Computed values

| Compound | Theory | Remark | Result |
|---|---|---|---|
| AlGaAs (18.75% Al)/In0.5625Al0.4375As0.0625P0.9375, (001) orientation, at the in-plane lattice constant of GaAs | HSE06 + spin-orbit coupling | - | conduction-band edge of In0.5625Al0.4375As0.0625P0.9375 above that of Al0.1875Ga0.8125As 0.101 eV; valence-band edge of Al0.1875Ga0.8125As above that of In0.5625Al0.4375As0.0625P0.9375 0.551 eV; computed bandgap of Al0.1875Ga0.8125As 1.53 eV; computed bandgap of In0.5625Al0.4375As0.0625P0.9375 2.19 eV |
| InGaAs (43.75% In)/aluminum arsenide, (001) orientation, at the in-plane lattice constant of In0.25Al0.75As | HSE06 + spin-orbit coupling | - | conduction-band edge of AlAs above that of In0.4375Ga0.5625As 0.518 eV; valence-band edge of In0.4375Ga0.5625As above that of AlAs 0.563 eV; computed bandgap of In0.4375Ga0.5625As 0.743 eV; computed bandgap of AlAs 1.82 eV |
| InAs/Al0.875Ga0.125As0.1875Sb0.8125 on InP(001) | HSE06 + spin-orbit coupling | - | conduction-band edge of Al0.875Ga0.125As0.1875Sb0.8125 above that of InAs 1.09 eV; valence-band edge of InAs above that of Al0.875Ga0.125As0.1875Sb0.8125 -0.216 eV; computed bandgap of InAs 0.319 eV; computed bandgap of Al0.875Ga0.125As0.1875Sb0.8125 1.19 eV |
| In0.5625Al0.125Ga0.3125As/InAlAs (43.75% In), (001) orientation, at the in-plane lattice constant of InP | HSE06 + spin-orbit coupling | - | conduction-band edge of In0.4375Al0.5625As above that of In0.5625Al0.125Ga0.3125As 0.524 eV; valence-band edge of In0.5625Al0.125Ga0.3125As above that of In0.4375Al0.5625As 0.233 eV; computed bandgap of In0.5625Al0.125Ga0.3125As 0.771 eV; computed bandgap of In0.4375Al0.5625As 1.53 eV |
| sodium antimonate/AgTa0.25Nb0.75O3, (001) orientation, at the in-plane lattice constant of NaSbO3 | a dielectric-dependent hybrid + spin-orbit coupling | this method failed a lab check: barrier for electrons | conduction-band edge of AgTa0.25Nb0.75O3 above that of NaSbO3 0.283 eV |
| NaSbO3/NaNbO3 on SrTiO3(001) | a dielectric-dependent hybrid + spin-orbit coupling | this method failed a lab check: barrier for electrons | conduction-band edge of NaNbO3 above that of NaSbO3 0.750 eV |
| GaSb/AlAs0.3125Sb0.6875 on AlAs0.3125Sb0.6875(001) | HSE06 + spin-orbit coupling | - | conduction-band edge of AlAs0.3125Sb0.6875 above that of GaSb 0.153 eV; valence-band edge of GaSb above that of AlAs0.3125Sb0.6875 0.671 eV; computed bandgap of GaSb 0.671 eV; computed bandgap of AlAs0.3125Sb0.6875 1.50 eV |
| InGaAs (31.25% In)/In0.25Al0.75As0.75P0.25, (001) orientation, at the in-plane lattice constant of In0.25Ga0.75As | HSE06 + spin-orbit coupling | - | conduction-band edge of In0.25Al0.75As0.75P0.25 above that of In0.3125Ga0.6875As 0.570 eV; valence-band edge of In0.3125Ga0.6875As above that of In0.25Al0.75As0.75P0.25 0.500 eV; computed bandgap of In0.3125Ga0.6875As 0.809 eV; computed bandgap of In0.25Al0.75As0.75P0.25 1.88 eV |
| In0.625Al0.0625Ga0.3125As/InAlP (81.25% In), (001) orientation, at the in-plane lattice constant of InP | HSE06 + spin-orbit coupling | - | conduction-band edge of In0.8125Al0.1875P above that of In0.625Al0.0625Ga0.3125As 0.561 eV; valence-band edge of In0.625Al0.0625Ga0.3125As above that of In0.8125Al0.1875P 0.485 eV; computed bandgap of In0.625Al0.0625Ga0.3125As 0.630 eV; computed bandgap of In0.8125Al0.1875P 1.68 eV |
| AlGaN (18.75% Al)/InGaN (25% In), (0001) orientation, at the in-plane lattice constant of GaN | HSE06 + spin-orbit coupling | - | conduction-band edge of In0.25Ga0.75N above that of Al0.1875Ga0.8125N -0.867 eV; computed bandgap of Al0.1875Ga0.8125N 3.57 eV; computed bandgap of In0.25Ga0.75N 2.30 eV |
| cadmium selenide/magnesium selenide, (001) orientation, at the in-plane lattice constant of Zn0.375Cd0.625Se | HSE06 + spin-orbit coupling | - | conduction-band edge of MgSe above that of CdSe 1.29 eV; valence-band edge of CdSe above that of MgSe 0.894 eV; computed bandgap of CdSe 1.33 eV; computed bandgap of MgSe 3.52 eV |
| lead metastannate/BaZr0.75Ge0.25O3, (001) orientation, at the in-plane lattice constant of NdScO3 | a dielectric-dependent hybrid + spin-orbit coupling | this method failed a lab check: barrier for electrons | conduction-band edge of BaZr0.75Ge0.25O3 above that of PbSnO3 1.62 eV |
| InAlP (68.75% In)/ZnCdS (43.75% Zn), (110) orientation, at the in-plane lattice constant of Ge | HSE06 + spin-orbit coupling | this method failed a lab check: barrier for electrons | conduction-band edge of Zn0.4375Cd0.5625S above that of In0.6875Al0.3125P -0.503 eV |
| In0.5625Ga0.4375As/In0.125Al0.875As on In0.9375Al0.0625P(001) | HSE06 + spin-orbit coupling | - | conduction-band edge of In0.125Al0.875As above that of In0.5625Ga0.4375As 0.713 eV; valence-band edge of In0.5625Ga0.4375As above that of In0.125Al0.875As 0.399 eV; computed bandgap of In0.5625Ga0.4375As 0.611 eV; computed bandgap of In0.125Al0.875As 1.72 eV |
| In0.625Ga0.375As0.8125P0.1875/InAlAs (12.5% In), (001) orientation, at the in-plane lattice constant of InP | HSE06 + spin-orbit coupling | - | conduction-band edge of In0.125Al0.875As above that of In0.625Ga0.375As0.8125P0.1875 0.691 eV; valence-band edge of In0.625Ga0.375As0.8125P0.1875 above that of In0.125Al0.875As 0.263 eV; computed bandgap of In0.625Ga0.375As0.8125P0.1875 0.725 eV; computed bandgap of In0.125Al0.875As 1.68 eV |
| MgSe/MgS on CdS0.965Se0.035(001) | HSE06 + spin-orbit coupling | - | conduction-band edge of MgS above that of MgSe 0.178 eV; valence-band edge of MgSe above that of MgS 0.585 eV; computed bandgap of MgSe 3.53 eV; computed bandgap of MgS 4.29 eV |
| In0.3125Ga0.6875As0.25Sb0.75/In0.375Al0.625As0.0625Sb0.9375, (001) orientation, at the in-plane lattice constant of GaSb | HSE06 + spin-orbit coupling | - | conduction-band edge of In0.375Al0.625As0.0625Sb0.9375 above that of In0.3125Ga0.6875As0.25Sb0.75 0.835 eV; valence-band edge of In0.3125Ga0.6875As0.25Sb0.75 above that of In0.375Al0.625As0.0625Sb0.9375 0.0814 eV; computed bandgap of In0.3125Ga0.6875As0.25Sb0.75 0.313 eV; computed bandgap of In0.375Al0.625As0.0625Sb0.9375 1.23 eV |
| In0.125Ga0.875As0.8125P0.1875/In0.3125Ga0.6875As0.5625P0.4375 on GaAs(001) | HSE06 + spin-orbit coupling | - | conduction-band edge of In0.3125Ga0.6875As0.5625P0.4375 above that of In0.125Ga0.875As0.8125P0.1875 0.00571 eV; valence-band edge of In0.125Ga0.875As0.8125P0.1875 above that of In0.3125Ga0.6875As0.5625P0.4375 0.0773 eV; computed bandgap of In0.125Ga0.875As0.8125P0.1875 1.30 eV; computed bandgap of In0.3125Ga0.6875As0.5625P0.4375 1.39 eV |
| Zn0.5625Cd0.4375Te/Zn0.5625Cd0.3125Mg0.125Te on Zn0.625Cd0.375Te(001) | HSE06 + spin-orbit coupling | - | conduction-band edge of Zn0.5625Cd0.3125Mg0.125Te above that of Zn0.5625Cd0.4375Te 0.0921 eV; valence-band edge of Zn0.5625Cd0.4375Te above that of Zn0.5625Cd0.3125Mg0.125Te 0.0930 eV; computed bandgap of Zn0.5625Cd0.4375Te 1.59 eV; computed bandgap of Zn0.5625Cd0.3125Mg0.125Te 1.77 eV |
| In0.25Ga0.75As0.25Sb0.75/In0.25Al0.75As on InP(001) | HSE06 + spin-orbit coupling | - | conduction-band edge of In0.25Al0.75As above that of In0.25Ga0.75As0.25Sb0.75 0.289 eV; valence-band edge of In0.25Ga0.75As0.25Sb0.75 above that of In0.25Al0.75As 1.06 eV; computed bandgap of In0.25Ga0.75As0.25Sb0.75 0.403 eV; computed bandgap of In0.25Al0.75As 1.75 eV |
| gallium arsenide/Zn0.75Cd0.25S0.4375Se0.5625, (110) orientation, at the in-plane lattice constant of GaAs | HSE06 + spin-orbit coupling | this method failed a lab check: barrier for electrons | conduction-band edge of Zn0.75Cd0.25S0.4375Se0.5625 above that of GaAs -0.125 eV |
| Si0.15625Ge0.84375/Si on Si0.25Ge0.75(110) | HSE06 + spin-orbit coupling | - | conduction-band edge of Si above that of Si0.15625Ge0.84375 -0.505 eV; valence-band edge of Si0.15625Ge0.84375 above that of Si 0.529 eV; computed bandgap of Si0.15625Ge0.84375 0.885 eV; computed bandgap of Si 0.909 eV |
| β-Al0.25In0.25Ga1.5O3/β-Al1.25In0.25Ga0.5O3, (−201) orientation, at the in-plane lattice constant of β-Al0.5Ga1.5O3 | a dielectric-dependent hybrid + spin-orbit coupling | - | conduction-band edge of β-Al1.25In0.25Ga0.5O3 above that of β-Al0.25In0.25Ga1.5O3 0.664 eV; computed bandgap of β-Al0.25In0.25Ga1.5O3 5.12 eV; computed bandgap of β-Al1.25In0.25Ga0.5O3 6.02 eV |
| ZnCdSe (18.75% Zn)/Zn0.125Cd0.1875Mg0.6875Se, (001) orientation, at the in-plane lattice constant of Zn0.125Cd0.875Se | HSE06 + spin-orbit coupling | - | conduction-band edge of Zn0.125Cd0.1875Mg0.6875Se above that of Zn0.1875Cd0.8125Se 0.815 eV; valence-band edge of Zn0.1875Cd0.8125Se above that of Zn0.125Cd0.1875Mg0.6875Se 0.446 eV; computed bandgap of Zn0.1875Cd0.8125Se 1.48 eV; computed bandgap of Zn0.125Cd0.1875Mg0.6875Se 2.74 eV |
| β-(In0.125Ga0.875)2O3/β-(Al0.125Ga0.875)2O3, (010) orientation, at the in-plane lattice constant of β-Ga2O3 | a dielectric-dependent hybrid + spin-orbit coupling | - | conduction-band edge of β-(Al0.125Ga0.875)2O3 above that of β-(In0.125Ga0.875)2O3 0.458 eV; computed bandgap of β-(In0.125Ga0.875)2O3 4.85 eV; computed bandgap of β-(Al0.125Ga0.875)2O3 5.24 eV |
| InGaAs (68.75% In)/InAlAs (25% In), (001) orientation, at the in-plane lattice constant of In0.25Ga0.75As | HSE06 + spin-orbit coupling | - | conduction-band edge of In0.25Al0.75As above that of In0.6875Ga0.3125As 0.900 eV; valence-band edge of In0.6875Ga0.3125As above that of In0.25Al0.75As 0.527 eV; computed bandgap of In0.6875Ga0.3125As 0.505 eV; computed bandgap of In0.25Al0.75As 1.93 eV |
| In0.3125Ga0.6875As0.75Sb0.25/In0.5625Al0.4375As0.6875Sb0.3125, (001) orientation, at the in-plane lattice constant of InP | HSE06 + spin-orbit coupling | - | conduction-band edge of In0.5625Al0.4375As0.6875Sb0.3125 above that of In0.3125Ga0.6875As0.75Sb0.25 0.410 eV; valence-band edge of In0.3125Ga0.6875As0.75Sb0.25 above that of In0.5625Al0.4375As0.6875Sb0.3125 0.0430 eV; computed bandgap of In0.3125Ga0.6875As0.75Sb0.25 0.495 eV; computed bandgap of In0.5625Al0.4375As0.6875Sb0.3125 0.948 eV |
| indium arsenide/AlGaSb (68.75% Al), (001) orientation, at the in-plane lattice constant of AlAs0.25Sb0.75 | HSE06 + spin-orbit coupling | - | conduction-band edge of Al0.6875Ga0.3125Sb above that of InAs 1.30 eV; valence-band edge of InAs above that of Al0.6875Ga0.3125Sb -0.381 eV; computed bandgap of InAs 0.307 eV; computed bandgap of Al0.6875Ga0.3125Sb 1.22 eV |
| In0.6875Ga0.3125As0.8125P0.1875/InAs0.4375P0.5625 on InP(001) | HSE06 + spin-orbit coupling | - | conduction-band edge of InAs0.4375P0.5625 above that of In0.6875Ga0.3125As0.8125P0.1875 0.117 eV; valence-band edge of In0.6875Ga0.3125As0.8125P0.1875 above that of InAs0.4375P0.5625 0.119 eV; computed bandgap of In0.6875Ga0.3125As0.8125P0.1875 0.660 eV; computed bandgap of InAs0.4375P0.5625 0.896 eV |
| GeSn (6.25% Sn)/SiGe (40.625% Ge), (001) orientation, at the in-plane lattice constant of Si0.25Ge0.75 | HSE06 + spin-orbit coupling | - | conduction-band edge of Si0.59375Ge0.40625 above that of Ge0.9375Sn0.0625 -0.337 eV; valence-band edge of Ge0.9375Sn0.0625 above that of Si0.59375Ge0.40625 0.589 eV; computed bandgap of Ge0.9375Sn0.0625 0.521 eV; computed bandgap of Si0.59375Ge0.40625 0.772 eV |
| SiGe (87.5% Ge)/silicon, (001) orientation, at the in-plane lattice constant of Si0.375Ge0.625 | HSE06 + spin-orbit coupling | - | conduction-band edge of Si above that of Si0.125Ge0.875 -0.715 eV; valence-band edge of Si0.125Ge0.875 above that of Si 0.592 eV; computed bandgap of Si0.125Ge0.875 0.834 eV; computed bandgap of Si 0.711 eV |
| GaAsSb (93.75% Sb)/aluminum arsenide, (001) orientation, at the in-plane lattice constant of In0.9625Ga0.0375P | HSE06 + spin-orbit coupling | - | conduction-band edge of AlAs above that of GaAs0.0625Sb0.9375 -0.283 eV; valence-band edge of GaAs0.0625Sb0.9375 above that of AlAs 1.28 eV; computed bandgap of GaAs0.0625Sb0.9375 0.671 eV; computed bandgap of AlAs 1.67 eV |